First-principles data

Q: What does r2SCAN give for Mn4ZnSiC2 (P-6m2, hexagonal)?
A: The mean Bader charge (Mn) is 0.82 e, the mean Bader charge (Zn) is -0.24 e, the mean Bader charge (Si) is -0.37 e and the mean Bader charge (C) is -1.34 e.

Task: estimate the r2SCAN+rVV10 result for cesium dichloroiodide (R-3m, rhombohedral).
Answer: mean Bader charge (Cs) 0.87 e, mean Bader charge (I) 0.30 e and mean Bader charge (Cl) -0.59 e

Task: estimate the r2SCAN+rVV10 result for SrSnCl4 (I-4m2, tetragonal).
Answer: mean Bader charge (Sr) 1.63 e, mean Bader charge (Sn) 1.36 e and mean Bader charge (Cl) -0.75 e

Q: What does r2SCAN+U give for NiOsF6 (R-3, rhombohedral)?
A: The mean Bader charge (Ni) is 1.54 e, the mean Bader charge (Os) is 2.39 e and the mean Bader charge (F) is -0.66 e.

Task: estimate the r2SCAN+rVV10 result for AuI (Cmme).
Answer: mean Bader charge (Au) 0.05 e and mean Bader charge (I) -0.05 e

Q: What does r2SCAN give for TlCd(NO2)3 (R3, rhombohedral)?
A: The mean Bader charge (Tl) is 0.90 e, the mean Bader charge (Cd) is 1.32 e, the mean Bader charge (N) is 0.48 e and the mean Bader charge (O) is -0.61 e.

Q: What does r2SCAN give for Zn3InAlO6 (R3m, rhombohedral)?
A: The mean Bader charge (Zn) is 1.30 e, the mean Bader charge (In) is 1.95 e, the mean Bader charge (Al) is 2.57 e and the mean Bader charge (O) is -1.41 e.

Task: estimate the r2SCAN result for MgGaAl6 (Amm2, orthorhombic).
Answer: mean Bader charge (Mg) 1.55 e, mean Bader charge (Ga) -1.00 e and mean Bader charge (Al) -0.09 e

Task: estimate the r2SCAN+rVV10 result for BaAu2GeSe2S2 (C2, monoclinic).
Answer: mean Bader charge (Ba) 1.55 e, mean Bader charge (Au) 0.02 e, mean Bader charge (Ge) 1.20 e, mean Bader charge (Se) -0.61 e and mean Bader charge (S) -0.79 e

Task: estimate the r2SCAN result for Mn3CAs (Cmcm, orthorhombic).
Answer: mean Bader charge (Mn) 0.86 e, mean Bader charge (C) -1.57 e and mean Bader charge (As) -1.00 e

Q: What does r2SCAN give for TaNb4W4 (I4/mmm, tetragonal)?
A: The mean Bader charge (Ta) is 0.64 e, the mean Bader charge (Nb) is 0.44 e and the mean Bader charge (W) is -0.60 e.

Task: estimate the r2SCAN+U result for Cs4CaNi3F12 (R-3m, rhombohedral).
Answer: mean Bader charge (Cs) 0.92 e, mean Bader charge (Ca) 1.68 e, mean Bader charge (Ni) 1.46 e and mean Bader charge (F) -0.81 e

Task: estimate the r2SCAN result for SrAuGe (P6_3/mmc, hexagonal).
Answer: mean Bader charge (Sr) 1.46 e, mean Bader charge (Au) -1.05 e and mean Bader charge (Ge) -0.41 e

Task: estimate the r2SCAN result for Cs2K2IrO6 (C2/m, monoclinic).
Answer: mean Bader charge (Cs) 0.87 e, mean Bader charge (K) 0.85 e, mean Bader charge (Ir) 2.55 e and mean Bader charge (O) -1.00 e

Task: estimate the r2SCAN result for CaCu2F8 (I422, tetragonal).
Answer: mean Bader charge (Ca) 1.72 e, mean Bader charge (Cu) 1.60 e and mean Bader charge (F) -0.62 e

Q: What does r2SCAN give for La6PtAu2N (P2_1/c, monoclinic)?
A: The mean Bader charge (La) is 1.26 e, the mean Bader charge (Pt) is -1.79 e, the mean Bader charge (Au) is -1.95 e and the mean Bader charge (N) is -1.85 e.